compound & system & theory & remark & Arrhenius activation energy of the reaction from the adsorbed state at 400 °C [eV] & log10 A (s⁻¹), reaction from the adsorbed state, 400 °C & log k (base 10, k in s⁻¹) for the surface reaction from the adsorbed state at 400 °C & decadic logarithm of the reaction probability per incident molecule at 400 °C \\
\hline
amorphous SiO₂ surface with an OH density of 4.1 nm⁻² & reaction O-H* + MoCl5 → O-MoCl4* + HCl at a full inhibitor layer of (dimethylamino)trimethylsilane (bound by SiMe3(NMe2) + H* → SiC3H9* + C2H7N; 2.8 per nm²), less one molecule per cell,, surface cell area 1.45 nm², p = 10 Pa & transition-state theory on r²SCAN+rVV10 & not checked against measurements; one patch of a glass that a learned potential made; the slab has a lower form; with estimated vibrations & 0.70 & 12.1 & 6.8 & -5.9 \\